First-principles data

Q: What does r2SCAN+rVV10 give for the anatase polymorph of TiO₂ with substitution of 1 Ti by Y and 1 O by F in every 8 formula units (lowest arrangement found, stress-free, space group Cm) (remark: not checked against measurements)?
A: The average bond length at the Ti sites is 1.937 Å, the effective coordination number of Ti is 5.8, the average bond length at the Y sites is 2.220 Å and the effective coordination number of Y is 5.7.

Task: estimate the r2SCAN+rVV10 result for the anatase polymorph of TiO₂ with substitution of 1 Ti by Nd and 1 O by F in every 8 formula units (lowest arrangement found, stress-free, space group Cm) (remark: not checked against measurements).
Answer: average bond length at the Ti sites 1.938 Å, effective coordination number of Ti 5.8, average bond length at the Nd sites 2.316 Å and effective coordination number of Nd 5.7

Task: estimate the r2SCAN+rVV10 result for the (100) boundary between ferroelectric domains with polarizations 180° apart in tetragonal PbTiO₃ (at -1% biaxial strain across the polar axis).
Answer: ⟨d(Ti)⟩ in the domain interior 1.921 Å, ⟨d(Pb)⟩ in the domain interior 2.632 Å, mean bond length of Ti at the wall 1.919 Å, mean bond length of Pb at the wall 2.847 Å, ⟨d(Pb)⟩, saddle point of wall motion 2.829 Å and ⟨d(Ti)⟩, saddle point of wall motion 2.003 Å

Q: What does r2SCAN+rVV10 give for anatase TiO2 with 1 P for Ti and 1 N for O in 8 formula units (lowest arrangement found, stress-free, space group P1) (remark: not checked against measurements)?
A: The average bond length at the Ti sites is 1.929 Å, the shortest Ti bond length is 1.777 Å, the effective coordination number of Ti is 5.4, the Δr_max(Ti) from the ideal site is 0.41 Å, the average bond length at the P sites is 1.570 Å and the shortest P bond length is 1.528 Å.